Mn7Al2O6 (C2/m) by PET-OMat-S (machine-learned potential) (remark: without LO-TO splitting) -> highest phonon wavenumber at q = 0 (without LO–TO splitting) 557 cm⁻¹